C on Si's site near the interface of nitrided SiO2 on the polar faces of 4H-SiC, 0.7 Å into the 4H-SiC from interface 1, the Si face, (0001), of 4H-SiC against nitrided SiO2, at a site bonded to 3 C + 1 N; TASK (remark: one site in one model; shallow levels aren't counted); thermodynamically stable charge state with EF at the 4H-SiC valence band maximum 1 e; stable charge state for EF at the 4H-SiC conduction band minimum -2 e